Computed values

amorphous SiO2 film surface with an areal OH density of 4.1/nm², 1-hexyne adsorbed, 10 Pa gas pressure, 1.45 nm² cell by transition-state theory on r2SCAN+rVV10 (remark: not checked against measurements; one patch of a glass that a learned potential made; the slab has a lower form) → log₁₀ of the equilibrium fractional surface coverage of the undissociated molecule at 250 °C, reactions excluded -4.7
a-Si3N4 surface bearing 4.3 NH2 groups and 4.3 NH groups per nm², HfCl4 adsorbed on a full inhibitor layer of butyltrihydroxysilane (bound by Si(nBu)(OH)3 + NH2* → SiC4H11O3* + NH3; 3.4 per nm²), 10 Pa gas pressure, 1.16 nm² cell by transition-state theory on rev-vdW-DF2//r2SCAN+rVV10 (remark: not checked against measurements; it binds more strongly between the inhibitors; one patch of a glass that a learned potential made; rates may be too high at low temperature; the slab has a lower form; with estimated vibrations) → log₁₀ of the equilibrium fractional surface coverage of the undissociated molecule at 250 °C, reactions excluded -7.7
clean tungsten (110) surface, Hf(NO3)4 adsorbed on a full inhibitor layer of acetic acid (bound by AcOH → C2H3O2* + ½ H2; 7.4 per nm²), less one molecule per cell,, 10 Pa gas pressure, 1.48 nm² cell by transition-state theory on optB88-vdW//r2SCAN+rVV10 (remark: not checked against measurements; the adsorbed precursor is ionized, so this holds only at about one per cell; with estimated vibrations) → log₁₀ of the equilibrium fractional surface coverage of the undissociated molecule at 250 °C, reactions excluded -2.5
bare Ru(0001), pentakis(dimethylamido)tantalum adsorbed on a full inhibitor layer of aniline (bound by aniline → C6H6N* + ½ H2; 1.9 per nm²), less one molecule per cell,, 1.57 nm² cell, gas at 10 Pa by transition-state theory on r2SCAN+rVV10 (remark: not checked against measurements; with estimated vibrations) → log₁₀ of the equilibrium fractional surface coverage of the undissociated molecule at 250 °C, reactions excluded -3.3
amorphous Al2O3 film surface with an areal OH density of 7.2/nm², tricarbonyl(trimethylenemethane)ruthenium adsorbed on a full inhibitor layer of bis(dimethylamino)dimethylsilane (bound by SiMe2(NMe2)2 + H* → SiC4H12N* + C2H7N; 1.8 per nm²), 10 Pa gas pressure, 1.11 nm² cell by transition-state theory on HSE06-D3(BJ)//r2SCAN+rVV10 (remark: not checked against measurements; one patch of a glass that a learned potential made; the slab has a lower form; with estimated vibrations) → log₁₀ of the equilibrium fractional surface coverage of the undissociated molecule at 250 °C, reactions excluded -9.0